Simulation summary

1. monoclinic HfO$_{2}$($\bar{1}$11) surface, hydroxylated to 2.3 terminal OH nm⁻² and 2.3 bridging OH nm⁻², with 2.3 H$_{2}$O nm⁻², reaction O-H* + AlMe2(OiPr) → O-AlMe(OiPr)* + CH4 (first ligand exchange), 1.31 nm² slab cell: rev-vdW-DF2//r2SCAN+rVV10 (remark: not checked against measurements) E$_{rxn}$ (separated products vs. separated reactants) -3.60 eV, reaction energy from separated reactants to separated products, best site found -3.60 eV, reaction energy to the adsorbed product state, referenced to the separated reactants, before desorption -3.79 eV, desorption energy of the gaseous product 0.20 eV
2. α-cristobalite SiO$_{2}$(101) with a single-silanol density of 4.9 nm⁻², band of the O-H stretch of weakly hydrogen-bonded OH bonded to Si (the higher in wavenumber of 2 such; 2 modes per cell) at the reacting site before the step O-H* + Hf(OEt)4 → O-Hf(OEt)3* + EtOH, lateral cell size 1.6 nm²: PBEsol (remark: not checked against measurements; rough, from few k-points) IR intensity per cell summed over both in-plane directions 790 km/mol